Computed values

Crystal & Symmetry & System & Functional & Remark & Formation energy E_f [eV] \\
\hline
Zr₂CN & P4/mmm & neutral vacancy on the Zr sublattice (next to 4 C and 2 N), 32-atom cell, μi = μi(pure element) & DFT-r2SCAN & - & 6.3 \\
TiHf₄S₂Se₈ & P3m1 & neutral Ti on the Hf site (site 1 of 4), 45-atom cell, μi = μi(pure element) & DFT-PBE & doubtful: it includes the strain energy of another functional's geometry & 0.8 \\
ordered AlAs₀.₅Sb₀.₅ & R3m & neutral vacancy on the Al sublattice (next to 1 As and 3 Sb), 28-atom cell, μi = μi(pure element) & PET-OMat-S (machine-learned potential) & - & 2.3 \\
wurtzite lithium bromide & P6₃mc & neutral interstitial Br, Li-rich limit, 36-atom supercell & r2SCAN+rVV10 & doubtful: it includes the strain energy of another functional's geometry & 5.0 \\
In3AlN3P & Pm & neutral N vacancy (site 1 of 3), 32-atom cell, from the pure elements & PET-OMAD-S (machine-learned potential) & - & 1.7 \\
ordered Ge₀.₈Si₀.₂ & C2/m & neutral vacancy on the Ge sublattice (site 2 of 4), Si-rich limit, 30-atom supercell & DFT-r2SCAN & doubtful: it includes the strain energy of another functional's geometry & 3.1 \\
Al₂Ga₃InN₆ & P3m1 & neutral vacancy on the N sublattice (site 4 of 6), 36-atom cell, μi = μi(pure element) & MACE-MPA-0+D3(BJ) (machine-learned potential) & - & 3.9 \\
ordered ZnS₀.₅Se₀.₅ & P3m1 & neutral vacancy on the Se sublattice (site 2 of 3), 36-atom cell, μi = μi(pure element) & PBE+D3 & doubtful: it includes the strain energy of another functional's geometry & 3.1 \\
γ-InSe & R3m & neutral In vacancy (site 2 of 2), 28-atom cell, In-rich & r2SCAN+D3(BJ) & doubtful & 2.7 \\
MoNbB₄ & P6/mmm & neutral vacancy on the Mo sublattice, 24-atom cell, μi = μi(pure element) & DFT-PBEsol & - & 0.3 \\
Al₅CuMoW & P4/mmm & neutral Al on the Cu site, 32-atom cell, μi = μi(pure element) & DFT (LDA) & doubtful: it includes the strain energy of another functional's geometry & -0.5 \\
Cd₂AsI & R3m & neutral vacancy on the Cd sublattice (4-fold site), 28-atom cell, μi = μi(pure element) & DFT-PBE & doubtful: it includes the strain energy of another functional's geometry & 0.7 \\
SnGe₃Si₂N₈ & Pm & neutral interstitial Si, 28-atom cell, μi = μi(pure element) & PET-OMat-S (machine-learned potential) & - & 3.1 \\
AuPt & R3̄m & neutral Au on the Pt site, Au-rich limit, 32-atom supercell & PET-OMat-S (machine-learned potential) & - & 0.0 \\
ZrSSe & P6̄m2 & neutral Se on the S site, 24-atom cell, μi = μi(pure element) & PBE+D3(BJ) & - & 0.4 \\
Ta3TiC4 & Pmmm & neutral Ta vacancy (site 1 of 2), 32-atom cell, from the pure elements & DFT-PBE & - & 4.6 \\
TiZrHf₂S₈ & - & neutral vacancy on the S sublattice (next to 2 Hf and 1 Ti) in a sheet, 36-atom cell, μi = μi(pure element) & MACE-MPA-0+D3(BJ) (machine-learned potential) & - & 2.4 \\
Al₆Cu₅Ir & Pmmm & neutral vacancy on the Cu sublattice (next to 8 Al and 6 Cu), 24-atom cell, μi = μi(pure element) & DFT-r2SCAN & - & 0.4 \\
KYPt2P2 & Pmm2 & neutral P vacancy (site 1 of 2), 24-atom cell, from the pure elements & DFT-PBE & - & 1.9 \\
InPt₆Sb & P4/mmm & neutral vacancy on the Sb sublattice, 32-atom cell, μi = μi(pure element) & MACE-MPA-0 (machine-learned potential) & - & 1.6 \\
BiSnSbTe₄ & - & neutral vacancy on the Sb sublattice in a sheet, 28-atom cell, μi = μi(pure element) & DFT-PBEsol & doubtful: it includes the strain energy of another functional's geometry & 2.3 \\
wurtzite AlAs & P63mc & neutral Cu interstitial, 36-atom cell, Al-rich & rSCAN & doubtful: it includes the strain energy of another functional's geometry & 2.2 \\
IrTiO₄ & Cmmm & neutral vacancy on the Ir sublattice, 24-atom cell, μi = μi(pure element) & DFT-PBE & - & 3.1 \\
Sn₃HfO₈ & Pmmm & neutral vacancy on the Sn sublattice (site 3 of 3), 24-atom cell, μi = μi(pure element) & DFT-PBE & doubtful: it includes the strain energy of another functional's geometry & 11.5 \\
ordered W₀.₅Mo₀.₅Te₂ & P6̄m2 & neutral interstitial Cu, 24-atom cell, μi = μi(pure element) & PET-OMat-S (machine-learned potential) & doubtful: it includes the strain energy of another functional's geometry & 1.7 \\
ordered Mg₀.₅Zn₀.₅O & P4̄m2 & neutral vacancy on the O sublattice, 32-atom cell, μi = μi(pure element) & MACE-MPA-0 (machine-learned potential) & - & 5.3 \\
ordered AlSe₀.₅S₀.₅ & P6̄m2 & neutral interstitial S, biaxial ε∥ = +1.5%, (0001) plane in the ordered lattice's basis, cell size 32 atoms, μi at pure-element values & PBE+D3 & doubtful: it includes the strain energy of another functional's geometry & -0.9 \\
Cd2HgS3 & I-4m2 & neutral S-on-Hg antisite, under +1% of biaxial strain in the (001) plane, 30-atom cell, from the pure elements & DFT-r2SCAN & doubtful: it includes the strain energy of another functional's geometry & 2.4 \\
Pt₃Se₄Te₂ & P3̄m1 & neutral interstitial Te, 36-atom cell, μi = μi(pure element) & PBE+D3(BJ) & - & 3.2 \\
ordered Bi₂Se₁.₅Te₁.₅ & Cm & neutral vacancy on the Se sublattice (site 1 of 3), 30-atom cell, μi = μi(pure element) & r2SCAN+D3(BJ) & - & 2.4 \\
Ta₂NbTi₂C₅ & Cm & neutral Ti on the Ta site (site 1 of 2), 30-atom cell, μi = μi(pure element) & PET-OMAD-S (machine-learned potential) & - & -0.5 \\
Zr5CN4 & C2/m & neutral Zr vacancy (next to 6 N), 30-atom cell, from the pure elements & SevenNet-0 (machine-learned potential) & - & 3.2 \\